Computed values

| formula | space group | case | functional | theoretical minimum direct band gap [eV] | strain energy per atom [meV atom⁻¹] | mean in-plane normal stress in the tension-positive convention [GPa] |
|---|---|---|---|---|---|---|
| monoclinic Pb4Cd2Te5Se | C2/m, no. 12 | -3% equibiaxial strain in (001) | HSE06 | 0.665 | 11.90 | -2.068 |